First-principles data

Within DFT (PBEsol), the (100) surface of BaAgSb [I41md] (7.1 Å film) is found to have a surface energy of 0.83 J/m2.
Within DFT-LDA, the (11-20) CdZn4Se2Te3 surface [R3m] (thickness t = 6.3 Å) (remark: doubtful: it includes the strain energy of another functional's geometry) is found to have a surface energy of 0.38 J/m2.
The (110) surface of V3Ru [Fm-3m] (4.2 Å film) was studied in mBEEF (remark: doubtful: it includes the strain energy of another functional's geometry), where its surface energy equals 2.83 J/m2.
the (110) Zr3Fe2Cu surface [P4/mmm] (thickness t = 8.8 Å) was studied in EAM (force field), where its surface energy equals 2.25 J/m2.
Within hybrid DFT (HSE06), the (110) Ir2Co surface [I4/mmm] (thickness t = 9.4 Å) (remark: doubtful: it includes the strain energy of another functional's geometry) is found to have a surface energy of 2.83 J/m2.
Within optPBE-vdW, the (10-10) BaCu2Al surface [P63/mmc] (thickness t = 3.7 Å) (remark: doubtful: it includes the strain energy of another functional's geometry) is found to have a surface energy of 1.03 J/m2.
Within r2SCAN-L, the (11-20) Pt2SnBi surface [P-6m2] (thickness t = 10.6 Å) (remark: doubtful: it includes the strain energy of another functional's geometry) is found to have a surface energy of 0.73 J/m2.
the (11-20) La3GeS2 surface [P-3m1] (thickness t = 4.2 Å) was studied in DFT-LDA (remark: doubtful: it includes the strain energy of another functional's geometry), where its surface energy equals 1.10 J/m2.
the (100) Ti2Co2Al surface [P4/mbm] (thickness t = 13.5 Å) was studied in MACE-MPA-0 (machine-learned potential), where its surface energy equals 2.21 J/m2.
Within DFT (PBEsol), the (11-20) Mg2PtAl surface [P63/mmc] (thickness t = 10.9 Å) is found to have a surface energy of 1.37 J/m2.
The (010) surface of In3Ga2As3Sb2 [Imm2] (8.7 Å film) was studied in DFT-LDA (remark: doubtful: it includes the strain energy of another functional's geometry), where its surface energy equals 0.59 J/m2.
the (11-20) Sr2SbBr surface [R-3m] (thickness t = 9.5 Å) was studied in PET-MAD-S 1.6 (machine-learned potential), where its surface energy equals 0.60 J/m2.
Within DFT (r2SCAN), the (11-20) Cd2HgSe2Te surface [P3m1] (thickness t = 4.4 Å) is found to have a surface energy of 0.22 J/m2.
Within DFT (PBEsol), the (001) Fe3Si4 surface [C2/m] (thickness t = 4.4 Å) is found to have a surface energy of 1.95 J/m2.
The (001) surface of AuBiTe [P213] (13.8 Å film) was studied in r2SCAN+D3(BJ)-ATM+SOC (remark: doubtful: it includes the strain energy of another functional's geometry), where its surface energy equals 0.43 J/m2.
the (010) MgCd3Te4 surface [Cm] (thickness t = 11.5 Å) was studied in r2SCAN+D3(BJ)-ATM (remark: doubtful: it includes the strain energy of another functional's geometry), where its surface energy equals 0.35 J/m2.